Computed values

W4SSe6Te (Cm), -2.25% biaxial strain in the (100) plane by r2SCAN+D3(BJ) -> m$_h$* (harmonic average over directions) 1.093 m_0, energy difference ΔE with respect to the unstrained lattice 16.27 meV/atom, average in-plane normal stress (+ tensile, − compressive) -5.696 GPa
CuMgSe$_2$ (R3m, rhombohedral), ε = +2% along [0001], all other strain components zero by DFT-PBEsol -> average nearest-neighbor distance 2.435 Å, shortest bond length from Cu to its first coordination sphere 2.402 Å, longest center-to-vertex distance in the Cu coordination polyhedron 2.407 Å
W2S3Te (P3m1) by DFT-PBEsol -> calculated minimum direct band gap 0.884 eV
V$_2$FeAu (P4/mmm, tetragonal), at p = 16 GPa by DFT-PBEsol -> volume 12 Å^3/atom